CCSD(T)//ωB97X-D3(BJ) run on CHBr⁻ formation by electron attachment to gas-phase CHBrI with loss of a neutral iodine atom (remark: not checked against measurements) finished: minimum energy thermochemically required for the reaction at 0 K = 0.88 eV
harmonic transition-state theory on r²SCAN+rVV10//rev-vdW-DF2 run on reaction Ru(EtCp)2* → Ru(EtCp)* + (EtCp)* on Ru(10-15) (remark: the same calculation in rev-vdW-DF2 missed its lab check on barriers) finished: lg(k_fwd/s⁻¹) at 200 °C = 11.6, lg(k_fwd/s⁻¹) at 300 °C = 11.8, lg(k_fwd/s⁻¹) at 400 °C = 11.9, log10 of the site-normalized backward rate constant in s⁻¹ at unit coverages, 300 °C = -8.2, log10 of the reactive sticking coefficient at 300 °C = 0.0
DFT-r2SCAN run on amorphous In-Ga-Zn oxide (In:Ga:Zn = 1:4:1), Ga atom (bonded to 5 O; 3.99 Å from the defect) at interstitial H (charge -1; as a hydroxyl; nearest metals Ga at 2.6 Å, In at 2.7 Å, In at 2.8 Å, In at 2.9 Å and Zn at 2.9 Å) (remark: such values missed their lab check; a learned potential made the glass; metals trap two of the electrons, and in HSE06 such forms are almost never as stable as charge +1; includes a lasting rearrangement of the glass) finished: ⁷¹Ga quadrupolar coupling constant C_Q = -20.3 MHz, ηQ = 0.23
r²SCAN-D4//PBE0-D3(BJ) run on gas-phase reaction Cr(CO)5(PEt3) → Cr(CO)5 + PEt3 (remark: this method missed its lab check) finished: DH_298 (bond dissociation enthalpy) = 217.5 kJ mol⁻¹